First-principles data

| Compound | System | Theory | Calculated electronic band gap [eV] |
|---|---|---|---|
| ordered Sc0.5Al0.5N | (001)-cut slab, thickness ≈ 8 Å, indexed as {100} in the underlying cubic cell, Y substituted for the outermost Sc | HSE12 | 0.4 |